Computed values

At the DFT (PBEsol) level, GaScMgO4 (R3m) ((0001) biaxial strain, ε = -0.8%) shows a strain normal to the (0001) plane of 0.784 %. At the PBE+D3(BJ) level, W3NbS3Se5 (Pm) shows a density of states within about 0.4 eV of the Fermi level of 0.249 states/eV per atom. At the DFT (PBEsol) level, Sr2HfPbO6 (I4/m) (remark: doubtful: it includes the strain energy of another functional's geometry) shows a formation energy of -2.64 eV/atom. According to optB86b-vdW, Al2YLaO6 (I-42m) (under biaxial strain of -3% in the (001) plane, other dimensions fixed) has an electron effective mass of 0.64 m_e. At the DFT (PBE) level, GaAlNSb (Pc) (+1.5% [001] uniaxial strain) shows a longest distance from N to its first shell of neighbours of 2.185 Å and a mean transverse strain of -0.253 %. At the hybrid DFT (HSE06) level, ordered YGa1.5Al1.5N4 (Pm) shows a theoretical band gap of 3.37 eV. At the DFT (PBE) level, a two-dimensional (2D) nanosheet of Ge2SbAlS5 (remark: doubtful) shows an electron affinity of 4.11 eV. According to AM05, ordered Ba0.5Sr0.5O (R-3m) ((11-20) biaxial strain, ε = -1.2%) has an energy relative to the unstrained cell of 2.749 meV/atom and a mean in-plane stress, positive in tension of -1.961 GPa. At the DFT (PBEsol) level, SnInAg5Sb (Pmm2) ((001) biaxial strain, ε = -1.5%) shows a volume of 19.3 Å³/atom. According to DFT-LDA, ZnNi (R-3m) (using the CuZn cell parameters) has a mean distance to the nearest neighbour of 2.547 Å and a mean distance from the Ni site to its 12 nearest neighbours of 2.566 Å. According to DFT (PBEsol), wurtzite gallium arsenide (P63mc) has a lowest optical phonon at the zone centre (negative if imaginary) of 55.91 cm⁻¹. At the DFT (r2SCAN) level, NiPt3Ti4Si8 (Pm) (-2% [001] uniaxial strain) shows a density of states within about 0.4 eV of the Fermi level of 0.522 states/eV per atom. At the DFT (PBEsol) level, Sn2TiSi3O12 (P2) ((100) biaxial strain, ε = +1%) shows a volume of 15.4 Å³/atom. According to WC, ordered Hf0.5Ti0.5Si (Pmn21) (-1% [100] uniaxial strain) has a density of states within about 0.2 eV of the Fermi level of 0.276 states/eV per atom. At the DFT (PBE) level, CrRhK6F12 (R-3m) (remark: doubtful) shows an electron effective mass of 6.79 m_e. At the DFT (PBE) level, ZnBC (P-6m2) shows a volume of 10.8 Å³/atom.